First-principles data

rhombohedral FeHo7I12 [R-3] by r2SCAN+rVV10 (remark: 4f moments left out; the magnetic order is undecided) → largest atomic moment 0.52 μB, magnetisation 0.02 T, lead of parallel spins over the best other order 0.0 meV per magnetic atom
YMgInS4 [P4122], (110) surface by r2SCAN+rVV10 → ionization energy 6.18 eV
rhombohedral NaSr3Be3B3O9F4 (01-12) surface [R3m] by r2SCAN (remark: may be polar) → surface energy 0.97 J/m²
LiWO3 [P21/c] by HSE06 → calculated band gap 1.88 eV
Li5RhPd4In6 [F-43m] by r2SCAN+rVV10 → formation energy -0.51 eV per atom
tetragonal PdNiTa [P4/nmm], neutral vacant Ni site, at the Ni-rich extreme by r2SCAN → formation energy 2.04 eV
orthorhombic Mn6SiB2 (101) surface [Immm] by r2SCAN → work function 4.81 eV
triclinic AuPt7Cu6Ca2O24 [P-1] by HSE06 → formation energy -0.73 eV per atom
monoclinic Re2OsI9 (010) surface [P2_1/m], slab: large by the study of adsorption in HSE06 (starting from r2SCAN+rVV10's structures) → adsorption energy of CO by HSE06 -0.49 eV
monoclinic GaScO3 (100) surface [C2/m] by band alignment (HSE06, as a correction to r2SCAN) → barrier for electrons from cubic SiC by HSE06 2.27 eV, barrier for holes from cubic SiC by HSE06 0.83 eV, limiting barrier from cubic SiC by HSE06 at the most stable face 0.83 eV
monoclinic Fe2RhO6B [Pm] by r2SCAN+U → volume 10.5 Å³ per atom
scheelite-type MoSrO4 (001) surface by r2SCAN+rVV10 → semilocal electron affinity 3.34 eV, semilocal ionisation energy 7.48 eV
monoclinic AlInCd4Mg12Tl2Se18 (001) surface [Pm] by r2SCAN → surface energy 0.23 J/m²
orthorhombic Al4In4SbAs7 [P222_1] by HSE06 → calculated band gap with spin-orbit coupling 1.17 eV
Mn2In2O7 [Fd-3m] by r2SCAN+U → magnetic moment 0.55 μB per atom
triclinic Sn16Cd8Mg8P31N [P1] by HSEsol → formation energy -0.24 eV per atom
LiZrTiTaC2S2 [R3m] by r2SCAN → volume 13.6 Å³ per atom
clinopyroxene TiNaSi2O6, neutral vacant O site by r2SCAN with the RPA's correction → energy of a vacancy of O with the RPA's correction 5.83 eV
inverse spinel Fe2MgO4 [Imma] by r2SCAN → largest atomic moment 3.79 μB, magnetisation 0.00 T, lead of parallel spins over the best other order -316 meV per magnetic atom; vs experiment: Fe2MgO4 (magnesioferrite, Fd-3m): saturation magnetisation 0.138 T; Fe2MgO4 (spinel, Fd-3m): ordered moment 2.48 μB (for Fe, Fe3+ on octahedral B site, 14 mol% Mg on A sites, neutron diffraction)
hexagonal Ga7Ti16C8Cl [P-6m2] by PBEsol, for its lowest face → surface energy 0.29 J/m², work function 4.25 eV
Mg2Rh2PtBi [P4/nmm] by r2SCAN → formation energy -0.42 eV per atom
PbCdTeO6 [C2] by r2SCAN → formation energy -1.13 eV per atom
cubic SnPd6Gd (100) surface [Fm-3m] by r2SCAN → surface energy 1.56 J/m²
Hf8B4O3 [R-3m] by r2SCAN → density 12.19 g/cm³, energy above competing phases 106 meV/atom, cohesive energy 7.09 eV/atom, states at Fermi level 0.28 per eV per atom
orthorhombic SrO3 [Aea2], Rb on the Sr site by r2SCAN, against HSE06's band edges → defect's deepest level, from the nearer band edge 1.45 eV, defect's acceptor level, above the valence-band top 1.45 eV, defect's classical barrier to capture 0.72 eV, peak energy of the acceptor's emission 1.85 eV
orthorhombic MnZrGe (013) surface [Pnma] by r2SCAN → work function 3.93 eV
orthorhombic YGe2 [Cmcm] by r2SCAN → density 6.03 g/cm³, energy above competing phases 31 meV/atom, cohesive energy 4.62 eV/atom, states at Fermi level 0.42 per eV per atom
orthorhombic Cd2MgCs2Te4 [Ibam] by r2SCAN+rVV10 → formation energy -0.99 eV per atom
Cd2Zn3O5 [Pna21] by HSE06 → calculated least direct gap 1.76 eV, calculated band gap with spin-orbit coupling 1.75 eV; vs experiment: Cd0.4Zn0.6O (alloy, wurtzite, P63mc): optical gap 2.95 eV (direct, electrodeposited polycrystalline film, optical transmission)
orthorhombic MoMnTeO6 (001) surface [P2_12_12] by r2SCAN+U+rVV10 → ionization energy 7.26 eV
rhombohedral Ca3SrGeSi (0001) surface [R-3m] by the study of adsorption in HSE06+D4 (starting from r2SCAN's structures) → adsorption energy of O by HSE06+D4 -0.51 eV, adsorption energy of S by HSE06+D4 -2.16 eV, adsorption energy of O less that of S by HSE06+D4 1.65 eV
orthorhombic ZrSc2N2 [Immm] by r2SCAN → elongation of the equilibrium shape 1.07, flatness of the equilibrium shape 1.04, share of the equilibrium shape on its main form of face 62 %, mean surface energy of the equilibrium shape 1.51 J/m², formation energy of a 5 nm particle -1.492 eV per atom, sphericity of the equilibrium shape 0.84